DFT results

optB88-vdW//r²SCAN+rVV10 predicts that the reaction MoOCl4 → MoCl4* + O* on Si$_{0.5}$Ge$_{0.5}$(100)-(2×1) slab with one H adsorbed on each atom of the surface dimers (simulation cell cross-section 1.22 nm²) (remark: r2SCAN+rVV10 missed its lab check on barriers; a higher saddle may lie on the way; one random arrangement of the alloy; other bonds change too) has an apparent activation energy relative to the separated reactants of 0.00 eV.
transition-state theory on HSE06-D3(BJ)//r²SCAN+rVV10 gives RuO4 adsorbed on hydroxylated hexagonal La2O3(0001), with 10.0 OH per nm² (1.20 nm² cell) (remark: not checked against measurements; an electron probably moves on adsorption; its electronic state is in doubt; the slab has a lower form; the surface has many forms, and lower ones may exist) an activation energy for molecular desorption from the Arrhenius equation at 250 °C of 0.85 eV, a log10(k$_{des}$/s⁻¹) for molecular desorption at 150 °C of 6.1, a log10(k$_{des}$/s⁻¹) for molecular desorption at 250 °C of 8.0, a log10(k$_{des}$/s⁻¹) for molecular desorption at 350 °C of 9.3 and a log10(k$_{des}$/s⁻¹) for molecular desorption at 450 °C of 10.2.
r²SCAN+rVV10 gives the reaction RuO4 → RuO3* + O* on O-precovered W(110) (θ = 0.5 ML, threefold hollows, 2×1 structure) (simulation cell cross-section 1.13 nm²) (remark: this method missed its lab check on barriers; a higher saddle may lie on the way; a lower path may exist; other bonds change too) an apparent activation energy relative to the separated reactants of -7.16 eV.
transition-state theory on optB88-vdW//r²SCAN+rVV10 gives the reaction HfCp2Me2 → HfC6H8* + C5H5* + CH3* (in which further bonds part too; HfCp2Me2 = bis(cyclopentadienyl)dimethylhafnium) on bare Mo(110) (1.12 nm² cell, gas at 10 Pa) (remark: r2SCAN+rVV10 missed its lab check on sticking probabilities; a higher saddle may lie on the way; other bonds change too; the adsorbed molecule has a nearly broken bond; the saddle covers only part of the step; with estimated vibrations) an Arrhenius E$_{a}$ of the reaction from the adsorbed state at 250 °C of 0.09 eV and a log10 of the rate constant from the adsorbed state in s⁻¹ at 250 °C of 11.9.
r²SCAN+rVV10 predicts that the reaction [C4H7O2]* + HfCl4 → Cl* + [C4H7O2]HfCl3* at a full inhibitor layer of butanoic acid (bound by nPrCOOH + OH* → C4H7O2* + H2O; 5.0 per nm²) on a-HfO$_{2}$ slab with 6.7 surface OH per nm² (simulation cell cross-section 1.19 nm²) (remark: not checked against measurements; in the adsorbed product the ligand only bridges to the surface; one patch of a glass that a learned potential made) has a reaction energy from the separated reactants to the adsorbed products of -0.23 eV.
transition-state theory on optB88-vdW//r²SCAN+rVV10 gives the reaction Co(C5H5)* + H2 → CoH(C5H5)* + H* (with that H on an atom that held the fragment) on methylated amorphous SiO2 (a model of SiOCH), with 2.8 Si-CH3 and 1.4 OH per nm², carrying the product of O-H* + CoCp2 → O-Co(C5H5)* + CpH (supercell area 1.45 nm², p$_{gas}$ = 10 Pa) (remark: not checked against measurements; a spin crossing wasn't calculated; one patch of a glass that a learned potential made; the precursor's own reaction is doubtful; the product can fall back, so it assumes a further step that takes 1 s; the slab may have a lower form; with estimated vibrations) a log10 of the site-normalized net reaction rate in s⁻¹ at 150 °C, with competing channels neglected of -12.3, a log10 of the site-normalized net reaction rate in s⁻¹ at 250 °C, with competing channels neglected of -12.2, a log10 of the site-normalized net reaction rate in s⁻¹ at 350 °C, with competing channels neglected of -12.1 and a log10 of the site-normalized net reaction rate in s⁻¹ at 450 °C, with competing channels neglected of -12.1.
transition-state theory on r²SCAN+rVV10 predicts that the reaction Ru(tmm)(CO)3 → Ru(tmm)(CO)2* + CO (Ru(tmm)(CO)3 = tricarbonyl(trimethylenemethane)ruthenium) at a full inhibitor layer of 3-hexyne (bound by hexyne + H* → C6H11*; 3.1 per nm²) on TiN(111), with a full layer of O in the places of the next N, and H on one O in three (1.62 nm² cell, gas at 10 Pa) (remark: not checked against measurements; from a constrained structure, not a true saddle; the final products' energy is unknown; with estimated vibrations) has a log10 of the site-normalized net reaction rate in s⁻¹ at 150 °C, with competing channels neglected of -64.0, a log10 of the site-normalized net reaction rate in s⁻¹ at 250 °C, with competing channels neglected of -51.9 and a log10 of the site-normalized net reaction rate in s⁻¹ at 350 °C, with competing channels neglected of -43.6.
r²SCAN+rVV10 predicts that the reaction O-H* + Hf(MeCp)2Me2 → O-Hf(MeCp)2Me* + CH4 (Hf(MeCp)2Me2 = dimethylbis(methylcyclopentadienyl)hafnium) on model native oxide of Mo: a-MoO$_{3}$, 4.1 OH nm⁻² (simulation cell cross-section 1.46 nm²) (remark: not checked against measurements; one patch of a glass that a learned potential made) has a ΔE$_{rxn}$ (separated reactants → separated products) of -2.94 eV.
transition-state theory on rev-vdW-DF2//r²SCAN+rVV10 gives the reaction C2H5S* → C2H5* + S* at a full inhibitor layer of diethyl sulfide (bound by Et2S → C2H5S* + C2H5*; 2.5 per nm²) on bare ruthenium(0001) (simulation cell cross-section 1.57 nm²) (remark: r2SCAN+rVV10 missed its lab check on layers' densities and losses; with estimated vibrations) an Arrhenius activation energy for the forward reaction (250 °C) of 0.50 eV, a 250 °C rate constant in the forward direction, as log10(k/s⁻¹) of 8.4 and a log10 of the one-way (forward) rate per site in s⁻¹ at 250 °C, with no reverse reaction of 8.4.
transition-state theory on optB88-vdW//r²SCAN+rVV10 gives the reaction [C5H4N]* + MoO2Cl2 → Cl* + [C5H4N]MoO2Cl* at a full inhibitor layer of pyridine (bound by pyridine → C5H4N* + ½ H2; 5.2 per nm²) on bare c-TaN(100) (distorted) (supercell area 1.54 nm², p$_{gas}$ = 10 Pa) (remark: not checked against measurements; a higher saddle may lie on the way; from a constrained structure, not a true saddle; its electronic state is in doubt; the adsorbed precursor is ionized, so this holds only at about one per cell; the ideal slab's distortion is peculiar to this cell; the reference layer relaxed to a lower form; the top is only an upper limit; the top may be a constrained point on the way into the layer; with estimated vibrations) a log10 of the rate constant from the adsorbed state in s⁻¹ at 400 °C of -16.4.
transition-state theory on r²SCAN+rVV10 predicts that the reaction Mo(PhEt)2 → Mo(PhEt)* + PhEt (Mo(PhEt)2 = bis(ethylbenzene)molybdenum) on β-Si3N4(0001) with 6.0 OH and 6.0 NH per nm² (1.50 nm² cell, gas at 10 Pa) (remark: this method missed its lab check on sticking probabilities; a higher saddle may lie on the way; a lower path may exist; an upper limit; the slab has a lower form; with estimated vibrations) has an Arrhenius E$_{a}$ of the reaction from the adsorbed state at 250 °C of 2.18 eV, a base-10 logarithm of the Arrhenius A factor for reaction from the adsorbed precursor state in s⁻¹ at 250 °C of 12.8, a log10 of the rate constant from the adsorbed state in s⁻¹ at 250 °C of -8.2 and a log10 of the reactive sticking probability at 250 °C of -18.7.
r²SCAN+rVV10 predicts that bis(cyclopentadienyl)ruthenium adsorbed on SiC (4H polytype, (0001) surface, one OH bound to each top Si) (simulation cell cross-section 0.98 nm²) (remark: on the hexagonally stacked one of this polytype's two terraces) has a Δμ per cell on adsorption (positive for positive end outward) of 0.02 e Å, a shift in the adsorption energy due to zero-point vibrations of 0.03 eV and a harmonic adsorption entropy at 250 °C and 1 bar of -159 J/(mol K).